Computed values

vdW-DF-cx gives B substituting for C in SiC [I-4m2] (under +1% of biaxial strain in the (001) plane, 1 in 27) (remark: doubtful: it includes the strain energy of another functional's geometry) a ΔE_sub of 2.25 eV.
GGA-PBEsol gives the (11-20) ordered ZnS₀.₅Se₀.₅ surface [R3m] (5.8-Å-thick slab) a conduction band minimum below the vacuum level of 3.73 eV.
BLYP predicts that ordered TiSi₀.₅Ge₁.₅ [P2/c] has a formation energy of -0.17 eV/atom.
PET-OMat-S (machine-learned potential) predicts that a neutral Cs interstitial in Cs2AgCrCl6 [P-3m1] (30-atom cell, from the pure elements) has an energy of formation of -0.77 eV.